Simulation summary

crystal; system; method; remark; core-level C 1s binding energy (from the vacuum level of the adsorbate-free surface, calibrated to one measured line) [eV]
α-cristobalite SiO2(101) with 2.4 OSiMe3 and 2.4 OH per nm²; "surface C atom (bonded to 3 H, and to O of the adsorbate; 1.5 Å below the adsorbate-free surface's top heavy atom) beside reacted atomic O (turned into CH3O (with CH3 from the slab, on Si)), coverage 0.61 per nm²"; HSE06 ΔSCF on r2SCAN+rVV10 geometries; "its lab check passed, but had no case like this; one of several forms of this termination; other products may be lower"; 291.46